Calculated properties

the reaction BHOH* → BH* + OH* on Mo(111) by r²SCAN+rVV10//rev-vdW-DF2 (remark: the same calculation in rev-vdW-DF2 missed its lab check) => activation barrier relative to the adsorbed reactant 0.48 eV
reaction Rh(acac)(cod)* → Rh(cyclo[CH2CH2CHCHCH2CHCHCH])(acac)* + H* on Rh(111) precovered with 1.3 acac per nm², 1.57 nm² cell, acac: acetylacetonate, cod: 1,5-cyclooctadiene by RPBE//rev-vdW-DF2 (remark: the reactant is unbound in this method, so this means little) => activation barrier relative to the adsorbed reactant 1.22 eV